Computed values

rMS-RPBEl run on Cu4Hg2Sn2SeSTe6 [Cm] (remark: doubtful: it includes the strain energy of another functional's geometry) finished: excess enthalpy over a mechanical mixture of Cm Cu2HgSnSeTe3 and Cm Cu2HgSnSTe3 = 0.577 meV atom⁻¹